1. slab of Ge(111) whose top-layer atoms are each capped with one H, etch step (*Ge)SiBr3 + HCl(g) → *GeH + SiBr3Cl(g) (HCl breaking the last Si-Ge back bond), 1.25 nm² cell: RPBE//r2SCAN+rVV10 (remark: not checked against measurements) initial-state adsorption energy Ead (negative for binding) 0.10 eV, energy of reaction for infinitely separated reactants and products -0.80 eV, energy change on forming the adsorbed products from the separated reactants -0.63 eV, E_des of the gaseous product -0.17 eV
2. bare Si(001)-2×1 surface, reaction PH2C(CH3)3(g) → PH2* + C(CH3)3* (dissociative adsorption; the two halves go to the two atoms of one dimer) at whichever two nearby dimer atoms give the lowest path (bare Si and bare Si), 2.36 nm² cell: RPBE//r2SCAN+rVV10 (remark: not checked against measurements) pre-reaction adsorption energy, negative when bound -0.77 eV
3. bare α-quartz SiO2(0001), closed by siloxane bridges, etch step (*O)SiF3 + H2O(g) → *OH + SiF3(OH)(g) (H2O breaking the last Si-O back bond; once the site has reacted with 3 HF), 1.44 nm² cell: r2SCAN+rVV10 (remark: not checked against measurements) initial-state adsorption energy Ead (negative for binding) -0.63 eV, energy of reaction for infinitely separated reactants and products 0.14 eV, energy of the separated products relative to the separated reactants for the best site found 0.07 eV, energy change on forming the adsorbed products from the separated reactants -0.52 eV, E_des of the gaseous product 0.66 eV
4. β-Si₃N₄(0001) surface terminated with 6.0 F and 6.0 NH per nm², ligand transfer F* + SiCl3(CH3) → Cl* + SiFCl2(CH3), which hands Cl to a top Si atom (originally bonded to 3 N and 1 F), 1.50 nm² cell: ωB97M-V//r2SCAN+rVV10 (remark: not checked against measurements) binding energy of the reactant on the surface before reaction (negative if bound) -0.45 eV, reaction energy at infinite separation of both reactants and products 0.10 eV, energy of the adsorbed product state with respect to the separated reactants -0.40 eV, E_des(product) 0.50 eV
5. bare α-Al2O3(0001), reaction SiCl4 → SiCl3* + Cl* (dissociative adsorption), 1.37 nm² cell: r2SCAN+rVV10 (remark: not checked against measurements) reactant Ead (negative for exothermic adsorption) -0.71 eV, ΔE from reactants at infinite separation to product -1.95 eV, ΔE from the isolated reactants to the product at the lowest-energy site found -2.22 eV
6. (0001)-oriented ruthenium with a clean surface, etch step CHF3(g) → CHF2 (on 2 Ru) + F (on 1 Ru) (CHF3 breaking its C-F bond), 1.01 nm² cell: rev-vdW-DF2//r2SCAN+rVV10 (remark: not checked against measurements) binding energy of the reactant on the surface before reaction (negative if bound) -0.14 eV, reaction energy ΔEr from the isolated reactants to the product -0.54 eV
7. unpassivated Ir(111) surface, reaction WF6 → WF5* + F* (dissociative adsorption), 1.02 nm² cell: r2SCAN+rVV10 (remark: not checked against measurements) pre-reaction adsorption energy, negative when bound -0.45 eV, overall reaction energy, from the separated reactants to the product -0.07 eV, reaction energy relative to the separated reactants, product at the best site found -0.15 eV
8. GaN(0001):Cl (3 Cl per 4 top Ga), ligand transfer Cl* + HCOOH → HCOO* + HCl, which hands HCOO to a top Ga atom (originally bonded to 3 N and 2 Cl), 1.05 nm² cell: rev-vdW-DF2//r2SCAN+rVV10 (remark: not checked against measurements; the polar slab has an unscreened field) binding energy of the reactant on the surface before reaction (negative if bound) -0.45 eV, reaction energy from the separated reactants to the separated products, in the surface's lowest form found -0.44 eV
9. bare GaSb(110), etch step CH2F2(g) → CH2F (on 1 Sb) + F (on 1 Ga) (CH2F2 breaking its C-F bond), 1.58 nm² cell: rev-vdW-DF2//r2SCAN+rVV10 (remark: not checked against measurements) initial-state adsorption energy Ead (negative for binding) -0.25 eV, energy of the product state with respect to the non-interacting reactants -0.71 eV
10. H-capped (2×2) GaP(001), reaction Zn(C2H5)2(g) + H* → ZnC2H5* + C2H6(g) (exchange with a surface group; the molecule's C atom bonds to the surface group's H atom, and the rest of the molecule stays on the surface) at a surface P atom, one H on each dimer, 1.18 nm² cell: rev-vdW-DF2//r2SCAN+rVV10 (remark: not checked against measurements) reactant Ead (negative for exothermic adsorption) -0.56 eV, energy of reaction ΔEr (reactants and products both separated) -1.24 eV, pre-desorption reaction energy E_rxn (vs. separated reactants) -1.43 eV, ΔE_des (gaseous product) 0.19 eV
11. hydroxylated (1̄11) surface of monoclinic HfO₂, bearing 2.3 terminal and 2.3 bridging OH groups per square nanometre, reaction O-H* + ZrCp(NMe2)3 → O-Zr(C5H5)(NMe2)2* + HNMe2 (first ligand exchange), 1.31 nm² cell: RPBE//r2SCAN+rVV10 (remark: not checked against measurements) pre-reaction adsorption energy, negative when bound 1.66 eV, E_rxn (separated products vs. separated reactants) 0.07 eV, overall reaction energy at the best site found, separated reactants to separated products -0.53 eV, pre-desorption reaction energy, from separated reactants to adsorbed products 0.30 eV, energy required to desorb the gaseous product -0.23 eV
12. (100) face of MgO with no preadsorbed species, etch step CCl4(g) → CCl3 (on 2 Mg) + Cl (on 2 Mg), where the CCl3 is held only through its Cl, with no bond from its C to the surface (CCl4 breaking its C-Cl bond), 1.41 nm² cell: r2SCAN+rVV10 (remark: not checked against measurements) initial-state adsorption energy Ead (negative for binding) -0.54 eV